With r²SCAN+U, we obtain for Tl2Np2O7 (C2/m) a ⟨q_Bader⟩(Tl) of 0.83 e, a ⟨q_Bader⟩(Np) of 2.85 e and a ⟨q_Bader⟩(O) of -1.05 e.
With r²SCAN, we obtain for K2Nd2IrO7 (R-3c) a ⟨q_Bader⟩(K) of 0.85 e, a ⟨q_Bader⟩(Nd) of 2.19 e, a ⟨q_Bader⟩(Ir) of 2.22 e and a ⟨q_Bader⟩(O) of -1.18 e.
With r²SCAN, we obtain for Sc3Ir (Pnma) a ⟨q_Bader⟩(Sc) of 1.13 e and a ⟨q_Bader⟩(Ir) of -3.39 e.
With r²SCAN+rVV10, we obtain for Cs2B12Br12 (R-3) a ⟨q_Bader⟩(Cs) of 0.85 e, a ⟨q_Bader⟩(B) of 0.46 e and a ⟨q_Bader⟩(Br) of -0.60 e.
Calculations on YMgPd4Al2 (R-3m) with r²SCAN yield a ⟨q_Bader⟩(Y) of 1.79 e, a ⟨q_Bader⟩(Mg) of 1.61 e, a ⟨q_Bader⟩(Pd) of -1.60 e and a ⟨q_Bader⟩(Al) of 1.50 e.
With r²SCAN, we obtain for cubic inverse Heusler Mn2RhGa a ⟨q_Bader⟩(Mn) of 0.51 e, a ⟨q_Bader⟩(Rh) of -1.08 e and a ⟨q_Bader⟩(Ga) of 0.06 e.
Calculations on HfCr2 (Cmcm) with r²SCAN yield a ⟨q_Bader⟩(Hf) of 1.13 e and a ⟨q_Bader⟩(Cr) of -0.56 e.
Calculations on LaGa2Al4 (Cmmm) with r²SCAN yield a ⟨q_Bader⟩(La) of 1.37 e, a ⟨q_Bader⟩(Ga) of -1.58 e and a ⟨q_Bader⟩(Al) of 0.45 e.
Calculations on BaGa2SiO6 (C2/c) with r²SCAN yield a ⟨q_Bader⟩(Ba) of 1.65 e, a ⟨q_Bader⟩(Ga) of 1.97 e, a ⟨q_Bader⟩(Si) of 3.33 e and a ⟨q_Bader⟩(O) of -1.49 e.
Calculations on AgSn4 (P4/nbm) with r²SCAN yield a ⟨q_Bader⟩(Ag) of -0.40 e and a ⟨q_Bader⟩(Sn) of 0.10 e.
Calculations on La2MgSnC (P4/mmm) with r²SCAN yield a ⟨q_Bader⟩(La) of 1.46 e, a ⟨q_Bader⟩(Mg) of 1.48 e, a ⟨q_Bader⟩(Sn) of -2.01 e and a ⟨q_Bader⟩(C) of -2.39 e.
Calculations on TaNbGe (Fmmm) with r²SCAN yield a ⟨q_Bader⟩(Ta) of 0.59 e, a ⟨q_Bader⟩(Nb) of 0.71 e and a ⟨q_Bader⟩(Ge) of -1.30 e.
With r²SCAN, we obtain for Cu2ZnSnSeS3 (P1) a ⟨q_Bader⟩(Cu) of 0.51 e, a ⟨q_Bader⟩(Zn) of 0.91 e, a ⟨q_Bader⟩(Sn) of 1.45 e, a ⟨q_Bader⟩(Se) of -0.72 e and a ⟨q_Bader⟩(S) of -0.88 e.
Calculations on Tl2HfSi3O9 (P63/m) with r²SCAN yield a ⟨q_Bader⟩(Tl) of 0.83 e, a ⟨q_Bader⟩(Hf) of 2.83 e, a ⟨q_Bader⟩(Si) of 3.33 e and a ⟨q_Bader⟩(O) of -1.61 e.
Calculations on SrSO4 (I41/a) with r²SCAN yield a ⟨q_Bader⟩(Sr) of 1.73 e, a ⟨q_Bader⟩(S) of 4.10 e and a ⟨q_Bader⟩(O) of -1.46 e.
Calculations on MgCu2Si (Cmcm) with r²SCAN yield a ⟨q_Bader⟩(Mg) of 1.62 e, a ⟨q_Bader⟩(Cu) of -0.50 e and a ⟨q_Bader⟩(Si) of -0.63 e.
Calculations on LuPoBr (Pmmn) with r²SCAN+rVV10 yield a ⟨q_Bader⟩(Lu) of 1.84 e, a ⟨q_Bader⟩(Po) of -1.13 e and a ⟨q_Bader⟩(Br) of -0.72 e.
With r²SCAN, we obtain for Ba2NF (I41/amd) a ⟨q_Bader⟩(Ba) of 1.38 e, a ⟨q_Bader⟩(N) of -1.87 e and a ⟨q_Bader⟩(F) of -0.89 e.
Calculations on Cs2Sn3I8 (C2/m) with r²SCAN+rVV10 yield a ⟨q_Bader⟩(Cs) of 0.83 e, a ⟨q_Bader⟩(Sn) of 0.99 e and a ⟨q_Bader⟩(I) of -0.58 e.
Calculations on BaNiZn3 (Pm-3m) with r²SCAN yield a ⟨q_Bader⟩(Ba) of 1.20 e, a ⟨q_Bader⟩(Ni) of -0.68 e and a ⟨q_Bader⟩(Zn) of -0.17 e.
With r²SCAN, we obtain for Mn2Co2NiIrAl2 (P-4m2) a ⟨q_Bader⟩(Mn) of 0.62 e, a ⟨q_Bader⟩(Co) of -0.72 e, a ⟨q_Bader⟩(Ni) of -1.25 e, a ⟨q_Bader⟩(Ir) of -2.48 e and a ⟨q_Bader⟩(Al) of 1.96 e.
Calculations on SrRhIrP2 (P3221) with r²SCAN yield a ⟨q_Bader⟩(Sr) of 1.43 e, a ⟨q_Bader⟩(Rh) of -0.26 e, a ⟨q_Bader⟩(Ir) of -0.58 e and a ⟨q_Bader⟩(P) of -0.29 e.
Calculations on SrGa2Sn (Pnma) with r²SCAN yield a ⟨q_Bader⟩(Sr) of 1.38 e, a ⟨q_Bader⟩(Ga) of -0.50 e and a ⟨q_Bader⟩(Sn) of -0.38 e.
With r²SCAN, we obtain for Hf9Mo4S (P63/mmc) a ⟨q_Bader⟩(Hf) of 0.78 e, a ⟨q_Bader⟩(Mo) of -1.32 e and a ⟨q_Bader⟩(S) of -1.75 e.
Calculations on CaCe2Te4 (I-42d) with r²SCAN+rVV10 yield a ⟨q_Bader⟩(Ca) of 1.47 e, a ⟨q_Bader⟩(Ce) of 1.67 e and a ⟨q_Bader⟩(Te) of -1.20 e.
Calculations on KLiBaBr4 (P21/m) with r²SCAN+rVV10 yield a ⟨q_Bader⟩(K) of 0.85 e, a ⟨q_Bader⟩(Li) of 0.89 e, a ⟨q_Bader⟩(Ba) of 1.58 e and a ⟨q_Bader⟩(Br) of -0.83 e.
With r²SCAN, we obtain for LaY3Ru (Cm) a ⟨q_Bader⟩(La) of 0.53 e, a ⟨q_Bader⟩(Y) of 0.70 e and a ⟨q_Bader⟩(Ru) of -2.65 e.
Calculations on Rb2Cu2VTe4 (C222) with r²SCAN+rVV10 yield a ⟨q_Bader⟩(Rb) of 0.79 e, a ⟨q_Bader⟩(Cu) of 0.19 e, a ⟨q_Bader⟩(V) of 1.16 e and a ⟨q_Bader⟩(Te) of -0.78 e.
With r²SCAN, we obtain for Rb3AgBe2F8 (P-3m1) a ⟨q_Bader⟩(Rb) of 0.91 e, a ⟨q_Bader⟩(Ag) of 0.79 e, a ⟨q_Bader⟩(Be) of 1.78 e and a ⟨q_Bader⟩(F) of -0.89 e.
Calculations on Hf2RhZn (P4/mmm) with r²SCAN yield a ⟨q_Bader⟩(Hf) of 1.40 e, a ⟨q_Bader⟩(Rh) of -1.74 e and a ⟨q_Bader⟩(Zn) of -1.06 e.
With r²SCAN, we obtain for K3Ba2PaO6 (C2/m) a ⟨q_Bader⟩(K) of 0.82 e, a ⟨q_Bader⟩(Ba) of 1.51 e, a ⟨q_Bader⟩(Pa) of 2.83 e and a ⟨q_Bader⟩(O) of -1.38 e.
Calculations on MgNi2Si (P63/mmc) with r²SCAN yield a ⟨q_Bader⟩(Mg) of 1.61 e, a ⟨q_Bader⟩(Ni) of -0.85 e and a ⟨q_Bader⟩(Si) of 0.09 e.